{"compound": "alpha-diarsenic triselenide", "system": "Sr-on-As substitution (Sr_As), 4e Wyckoff site, 3 Se neighbours, mean distance 2.42 Å", "method": "DFT-HSE06", "remark": "this charge state isn't settled", "distance from the Sr atom to its nearest neighbour, Se (charge +3) [Å]": 3.03, "displacement of the Sr atom from the lattice site (charge +3) [Å]": 1.43, "distance from the Sr atom to its nearest neighbour, Se (charge +1) [Å]": 3.05, "displacement of the Sr atom from the lattice site (charge +1) [Å]": 1.25, "distance from the Sr atom to its nearest neighbour, Se (charge -1) [Å]": 2.97, "displacement of the Sr atom from the lattice site (charge -1) [Å]": 0.78}